Simulation summary

Cs2CdI2Cl2 [I4/mmm] / HSE / calculated band-gap energy: 3.41 eV
Rb$_{2}$K$_{3}$OsO$_{6}$ (rubidium potassium osmium oxide) [C2/m] / HSE / calculated band-gap energy: 1.44 eV
DyTlPo$_{2}$ [R-3m] / HSE (remark: 4f levels left out) / calculated band-gap energy: 0.77 eV
C10H11F3O2S [P21] / r²SCAN+rVV10 / calculated band-gap energy: 3.77 eV